DFT results

Within r²SCAN, LiCu₂SbS₄ in I-42m (temp. 300 K) is found to have an ω at 50% κph accumulation (100 nm grains) of 44 1/cm and an ω at 90% κph accumulation (100 nm grains) of 77 1/cm. Ba₄Bi₃O₁₀ in I4/mmm was studied in r²SCAN (remark: has imaginary modes), where its min. phonon freq. (imag. as negative) equals -414 1/cm. ZnSn(SO₄)₃ in R3c was studied in r²SCAN (remark: has imaginary modes), where its min. phonon freq. (imag. as negative) equals -56 1/cm and its upper limit of the phonon spectrum equals 1364 1/cm. P-type conduction in B1 YSb was studied in HSE06 + spin-orbit coupling, where its maximum PF/τ at 300 K equals 0.28 ×10¹⁰ W/(m K² s), its maximum PF/τ at 600 K equals 1.1 ×10¹⁰ W/(m K² s) and its maximum PF/τ at 900 K equals 2.4 ×10¹⁰ W/(m K² s).